Formula & Space group & System & observed & Theory & Remark & Result \\
\hline
Na$_2$Ga$_2$O$_2$SSe & Pm, #6 & - & - & r2SCAN+D3(BJ) & - & calculated largest energy gap near the Fermi level 2.983 eV; calculated occupied-unoccupied gap 2.983 eV \\
CdZn5SeTe5 & Cm & neutral Te vacancy (site 2 of 5), 36-atom cell & - & HSE06 & doubtful: the step to a band edge, which was taken from another method's bands, may not hold here & calculated largest energy gap near the Fermi level 1.992 eV; calculated occupied-unoccupied gap 1.992 eV \\
Na$_2$PtTe$_2$ & Cmc2$_1$, #36 & $\mathrm{P_{Te}}$ (5-fold site), 1/12 substitution & - & HSE06 & - & calculated largest energy gap near the Fermi level 0.734 eV; calculated occupied-unoccupied gap 0.734 eV; total spin magnetic moment of the cell 1 Bohr magnetons; maximum local spin moment 0.247 Bohr magnetons \\
ordered Hg$_{0.25}$Zn$_{0.75}$Te & Pmm2, #25 & - & - & r2SCAN & - & calculated largest energy gap near the Fermi level 1.031 eV; calculated occupied-unoccupied gap 1.031 eV \\
Ba2V3O9 & P21 & - & - & HISS & doubtful & calculated largest energy gap near the Fermi level 4.136 eV \\
chalcopyrite copper indium sulfide & - & $\mathrm{Sb_{Cu}}$, 1/8 substitution & undoped CuInS2 (chalcopyrite, I-42d): band gap 1.53 eV & HSE12s & - & calculated largest energy gap near the Fermi level 1.029 eV; calculated occupied-unoccupied gap 1.029 eV \\
cubic pyrochlore calcium pyrotantalate & - & - & - & HSE12s & - & calculated largest energy gap near the Fermi level 3.810 eV; calculated occupied-unoccupied gap 3.810 eV \\
ordered AlP$_{0.25}$As$_{0.75}$ & I-42m, #121 & $\mathrm{Sb_{P}}$, 1/5 substitution & - & vdW-DF3-opt2 & - & calculated largest energy gap near the Fermi level 1.330 eV; calculated occupied-unoccupied gap 1.330 eV \\